| Formula | Case | Functional | Remark | Vertical +2 → +1 trap level referenced to the VBM of 4H-SiC [eV] | E_relax after vertical transition (+2 → +1) [eV] | Total mass-weighted displacement, +2/+1 [amu^½ Å] |
|---|---|---|---|---|---|---|
| interstitial C near the interface of nitrided SiO2 on the polar faces of 4H-SiC | 0.6 Å into the amorphous SiO2 from interface 2, the C face, (000-1), of 4H-SiC against nitrided SiO2, bonded to 1 C + 3 Si at charge +2, bonded to 1 C + 2 Si at charge -4 | HSE06 hybrid DFT | one site in one model; a metastable level; its depth differs with its charge; this method missed its lab check | 2.12 | 1.63 | 2.7 |